Computed values

Crystal, Space group, Case, Method, Remark, ²⁹Si isotropic hyperfine coupling constant [MHz], Axial component b of the ²⁹Si hyperfine tensor (A∥ = a + 2b) [MHz]
zinc-blende SiGe, F-43m, "interstitial Co, an ordered alloy, charge 0, spin 3/2, about Td symmetry, nucleus: Si with 4 Ge at 2.40 Å, 4.61 Å from the atom with the most spin, mean of 12 alike", DD-PBE0 on HSE06 geometries, the isotropic part lacks core polarization, -3.09, -0.60
4H-SiC, P63mc, "S on C's site next to interstitial N, 4H polytype, charge 0, spin 1/2, on the hexagonal site of C, about C1 symmetry, nucleus: Si with 3 C at 1.84 to 1.88 Å, 1 S at 2.14 Å and 1 Si at 2.63 Å, with the most spin", HSE06 hybrid DFT, this charge is never the stable one; the isotropic part lacks core polarization, -109, -29.5
sinoite (disilicon dinitride oxide), -, "substitutional vanadium on the Si site, charge -1, spin 1, about C1 symmetry, nucleus: Si with 1 O at 1.64 Å and 3 N at 1.67 to 1.74 Å, 3.2 Å from the atom with the most spin", PBEsol on HSE06 geometries, the isotropic part lacks core polarization, -17.0, -0.81
silicon, -, "Au–Sb defect pair (Au_Si–Sb_Si), charge +1, spin 1/2, about Cs symmetry, nucleus: Si with 4 Si at 2.35 to 2.37 Å, 6.07 Å from the atom with the most spin, mean of 2 alike", PBEsol on HSE06 geometries, the ground state is unsure; the isotropic part lacks core polarization, -13.6, -4.08